Crystal & Case & Functional & Remark & avg. bond length (stretching bonds) [Å] \\
\hline
α-cristobalite SiO2(101) with 4.9 single silanols per nm² & band of the antisymmetric N-H stretch of NH2 bonded to Mo (one mode per cell) at the reacting site after the step O-MoCl4* + NH3 → O-MoCl3(NH2)* + HCl (earlier: MoCl5 binds at O-H and loses Cl as HCl), 1.6 nm² cell & GGA-PBEsol & the product may have lower forms & 1.026 \\